{"compound": "bare Mo(110) slab", "system": "Cl atom (in Cl2Ti; bonded to Ti, and to Mo of the surface) of the adsorbed product of the step TiCl3* → TiCl2* + Cl* (earlier: TiCl4 dissociates at its bond to Cl), coverage = 0.89/nm2", "method": "PBEsol ΔSCF on r²SCAN+rVV10 geometries", "remark": "its lab check passed, but had no case like this; the product may have lower forms", "EB(Cl 2p3/2) (EF = 0, calibrated to one experimental line) [eV]": 199.00}
{"compound": "bare α-Al2O3(0001)", "system": "Cl atom (bonded to B, and to Al of the surface; one of 2 alike) of intact adsorbed BCl3, coverage 0.73 per nm²", "method": "HSE06 ΔSCF on r²SCAN+rVV10 geometries", "remark": "its lab check passed, but had no case like this; at best metastable, as a reacted form is lower; a bond of the surface opens", "Cl 2p3/2 BE (vs. E_vac of the adsorbate-free surface, one-point calibration to experiment) [eV]": 205.59}